First-principles data

formula & space group & method & formation energy from the elements [eV atom⁻¹] \\
\hline
rhombohedral LiBiS$_2$ & #166 & DFT (r2SCAN) & -0.85 \\
monoclinic potassium trichloride (KCl$_3$) & #14 & r²SCAN+rVV10 & -1.26 \\
Nb5Mo2Re & P4/mmm & DFT-PBE & -0.16 \\
tetragonal Ba$_2$Pd & #139 & DFT (r2SCAN) & -0.38 \\
hexagonal BaAg$_2$Se$_2$ & #194 & r²SCAN+rVV10 & -1.00 \\
orthorhombic AgAuTe & #63 & r²SCAN+D4 & -0.04 \\
tetragonal Li$_2$AuPS$_4$ & #82 & DFT (r2SCAN) & -0.72 \\
LaRhN & P4/mmm & DFT (r2SCAN) & -1.00 \\
Ba2HfTiO6 & Fm-3m & DFT-PBEsol & -3.32 \\
hexagonal CsAgSe & #194 & HSE06+D3 & -0.81 \\
Ti2N2IBr & P21/m & r²SCAN+D4 & -1.52 \\
RaBaN2H2 & P21/m & DFT (r2SCAN) & -0.66 \\